First-principles data

Ca8As5P (space group I-4); SCAN; average DOS within approximately ±0.4 eV of the Fermi level 0.643 states/eV per atom
monoclinic Fe₅Co₃B₄ (space group Cm, no. 8); DFT-HSE06; average DOS within approximately ±0.4 eV of the Fermi level 0.283 states/eV per atom; spin polarization P close to the Fermi level -19.40 %; maximum local spin moment 3.058 μ_B
tetragonal PdCr₂Te₄ (space group I4₁/amd, no. 141), neutral palladium antisite on the tellurium site (Pd_Te), 28-atom simulation cell; mTASK; average DOS within approximately ±0.4 eV of the Fermi level 0.486 states/eV per atom; spin polarization P close to the Fermi level -15.99 %; total magnetization of the cell 25.21 μ_B; maximum local spin moment 3.765 μ_B
tetragonal CoPt₃Ni₂Si₆ (space group P4mm, no. 99); DFT-PBEsol; average DOS within approximately ±0.4 eV of the Fermi level 0.269 states/eV per atom
orthorhombic Ti₃SnC (space group Cmcm, no. 63), neutral helium interstitial (Heᵢ), 30-atom simulation cell; HSEsol; average DOS within approximately ±0.4 eV of the Fermi level 0.444 states/eV per atom
orthorhombic Ni₆Cu₅Al (space group Immm, no. 71); vdW-DF-cx; average DOS within approximately ±0.4 eV of the Fermi level 1.109 states/eV per atom
Zr4NiCu (space group P4/mcc), neutral Cu-on-Zr antisite, 24-atom cell; HSEsol; average DOS within approximately ±0.4 eV of the Fermi level 0.808 states/eV per atom
trigonal Sc₃Ru₂Pt (space group P-3m1, no. 164), silver atom occupying a platinum lattice site (Ag_Pt), sublattice concentration 1/6; DFT-HSE06; average DOS within approximately ±0.4 eV of the Fermi level 0.318 states/eV per atom